a free-standing (100) film of 6 cation layers cut from antipolar orthorhombic (Pbca) HfO2, indexed on a 10.0 × 5.2 × 5.0 Å cell, with 2 NH3 taken up on each face per 26 Å² cell | HSE06 on r2SCAN+rVV10 geometries (remark: not checked against measurements; sensitive to the arrangement of H) | magnitude of the vacuum-level step across the film: 0.00 eV | ionization energy shift with respect to the bare film (referenced to the bulk band edge, average of both faces): -2.63 eV
isolated slab with 4 metal-atom layers built from bulk P21/c ZrO₂ in the (001) orientation, double-sided H₂O adsorption, 2 per side per 27 Å² cell | r2SCAN on r2SCAN+rVV10 geometries (remark: not checked against measurements; sensitive to the arrangement of H) | magnitude of the vacuum-level step across the film: 0.00 eV